DFT results

Within r²SCAN, BaCa3Sr2(110) [No. 123] (thickness t = 13.0 Å) (remark: doubtful) is found to have a D(E) averaged from about 0.2 eV below to about 0.2 eV above E_F of 1.321 states/eV per atom.
Within N12, a (101)-cut slab of Ag4Ca5Zn (~7 Å slab cut parallel to {510} of the cubic parent structure, with Cu occupying the outermost Ag sites) is found to have a D(E) averaged from about 0.2 eV below to about 0.2 eV above E_F of 0.645 states/eV per atom.
Within vdW-DF2, As2Ga3In2N3 [No. 8] is found to have a D(E) averaged from about 0.2 eV below to about 0.2 eV above E_F of 0.081 states/eV per atom.
Within r²SCAN+SOC, the (110) surface of Ta3NbC [C2/m] (9.4 Å film) is found to have a D(E) averaged from about 0.2 eV below to about 0.2 eV above E_F of 0.826 states/eV per atom.